First-principles data

Compound & Space group & Functional & Remark & Result \\
\hline
Cu₅Mn₂O₁₀ & P-1, No. 2 & r²SCAN+U & - & E(VB) − E(VB−1) in the spin channel of the valence-band maximum 0.06 eV \\
F₆NpSn & Fm-3m, No. 225 & r2SCAN & - & electron DOS effective mass 31 m_e; CB effective density of states at 300 K 4.4e+21 cm^-3; separation between the lowest conduction band and the next one of the same spin 0.12 eV; E(VB) − E(VB−1) in the spin channel of the valence-band maximum 0.00 eV \\
Al₃Ir₂Y & P6/mmm, No. 191 & r2SCAN & - & Y 4d PDOS at EF (states/eV/Y atom) 0.62; Ir 5d PDOS at EF (states/eV/Ir atom) 0.34; Al 3p PDOS at EF (states/eV/Al atom) 0.28 \\
GaNi₅Rh₆ & Immm, No. 71 & r2SCAN & - & Ni 3d PDOS at EF (states/eV/Ni atom) 1.07; Rh 4d PDOS at EF (states/eV/Rh atom) 0.97; Ga 4s PDOS at EF (states/eV/Ga atom) 0.081; Ga 4p PDOS at EF (states/eV/Ga atom) 0.18 \\
AcSe₆Tl₃Y₂ & C2/m, No. 12 & r²SCAN+rVV10 & - & distance between the nearest yttrium and selenium atoms 2.88 Å; distance between the nearest actinium and selenium atoms 3.06 Å; distance between the nearest thallium and selenium atoms 3.22 Å \\
Sr2SnSe4 & Ama2 & r²SCAN+rVV10 & - & electron DOS effective mass 0.75 m_e; CB effective density of states at 300 K 1.6e+19 cm^-3; energy distance from the lowest conduction band to the next 0.22 eV; hole eff. mass 1.5 m_e; density-of-states mass md* for holes 2.8 m_e; Nv at 300 K 1.2e+20 cm^-3 \\
AgCl₆CuRb₂ & I4/mmm, No. 139 & r²SCAN+U+rVV10 & - & E_f -1.33 eV per atom \\
Ca2Ta2O7 & Cmcm & r2SCAN & - & elastic tensor component C11 363 GPa; elastic tensor component C12 70.3 GPa; elastic tensor component C13 106 GPa; elastic tensor component C22 229 GPa; elastic tensor component C23 84.8 GPa; elastic tensor component C33 265 GPa \\
CaPdPtSc & F-43m, No. 216 & r2SCAN & - & Ca 3d PDOS at EF (states/eV/Ca atom) 0.32; Sc 3d PDOS at EF (states/eV/Sc atom) 0.77; Pd 4d PDOS at EF (states/eV/Pd atom) 0.14; Pt 5d PDOS at EF (states/eV/Pt atom) 0.21 \\
Fr2PdF5 & P4/mmm & r2SCAN & - & electron DOS effective mass 5.7 m_e; CB effective density of states at 300 K 3.4e+20 cm^-3; separation between the lowest conduction band and the next one of the same spin 0.12 eV; hole eff. mass 0.57 m_e; density-of-states mass md* for holes 5.2 m_e; Nv at 300 K 3e+20 cm^-3 \\
Al₂BaZn₃ & Cmcm, No. 63 & r2SCAN & metallic, and in good metals electrons carry most of the heat & bulk-to-shear modulus ratio 2.04; longitudinal sound velocity 4.22 km s⁻¹; shear-wave speed cs 2.30 km s⁻¹; Debye-averaged speed of sound 2.56 km s⁻¹; ΘD 279 K; κph,min 0.65 W/(m·K) \\
Nd3IrO7 & Pm & r²SCAN shifted to the HSE06 gap & - & static index of refraction (electronic only) 2.39; ε∞ 5.69; n(589 nm) 2.48; long-wavelength Δn 0.150; birefringence (λ = 589 nm) 0.209; photon energy at which the direct absorption coefficient reaches 1 μm⁻¹ 1.45 eV \\
Ag₂Cl₈Cs₃Mn & P-3m1, No. 164 & HSE06 & - & calculated VBM–CBM gap 0.00 eV \\
BaLaAg2 & P21/m & r2SCAN & - & magnitude of CQ(La) 30.2 MHz; maximum lanthanum nuclear quadrupole resonance (NQR) frequency 6.28 MHz \\
Al₂Pd₉Ti & P4/mmm, No. 123 & r2SCAN & - & distance between the nearest palladium and aluminum atoms 2.70 Å; closest Pd–Pd contact distance 2.74 Å; distance between the nearest titanium and palladium atoms 2.74 Å \\
CoFeTi₂ & Fm-3m, No. 225 & r2SCAN & - & net magnetization 0.24 Bohr magnetons per atom \\
BiPdO3 & P21/m & r2SCAN & - & average Bi Bader charge 1.95 e; average Pd Bader charge 1.18 e; average O Bader charge -1.05 e \\
C₄CuTi₆ & Cmcm, No. 63 & r2SCAN & - & number of 3d electrons per titanium atom in filled states 2.8; occupied Ti 3d band center relative to the Fermi level -2.43 eV; number of 3d electrons per copper atom in filled states 9.6; occupied Cu 3d band center relative to the Fermi level -3.68 eV; number of 2p electrons per carbon atom in filled states 3.4; occupied C 2p band center relative to the Fermi level -3.14 eV \\
RuScSn & P4/nmm, No. 129 & r2SCAN & - & volume-specific absorption cross-section σ_abs/V of a small sphere in H₂O (400–700 nm) 12 μm²/μm³; volume-specific absorption cross-section σ_abs/V of a small sphere in H₂O (700–1350 nm) 6.1 μm²/μm³ \\
AgBaGeLiS₄ & I-4, No. 82 & r2SCAN & - & calculated VBM–CBM gap 1.84 eV \\
MgAl2H8 & P-3m1 & r²SCAN+rVV10 & - & effective mass of electrons in the (001) plane 0.59 m_e; effective mass of electrons along the crystallographic c axis 4.4 m_e \\
hexagonal H₃Ho & - & r2SCAN & - & imaginary part of the interband dielectric function at 0.5 eV 0.00; imaginary part of the interband dielectric function at 0.75 eV 0.00; imaginary part of the interband dielectric function at 1 eV 0.00; imaginary part of the interband dielectric function at 1.25 eV 0.00; imaginary part of the interband dielectric function at 1.5 eV 0.01; imaginary part of the interband dielectric function at 2 eV 0.57 \\
Cs₂S₆Sb₂Sn & P-3, No. 147 & r²SCAN+rVV10 & - & distance between the nearest antimony and sulfur atoms 2.44 Å; distance between the nearest tin and sulfur atoms 2.58 Å; distance between the nearest cesium and sulfur atoms 3.57 Å \\
C30H32N2 & P-1 & r²SCAN+rVV10 & - & elastic tensor component C11 14.2 GPa; elastic tensor component C12 6.7 GPa; elastic tensor component C13 8.8 GPa; elastic tensor component C22 19.5 GPa; elastic tensor component C23 8.1 GPa; elastic tensor component C33 21.5 GPa \\